Formula, Space group, Functional, Formation enthalpy [eV per atom]
Ca2YSe3, P-3m1, r²SCAN+rVV10, -2.23
wurtzstannite Cu2HgGeS4, -, r2SCAN, -0.38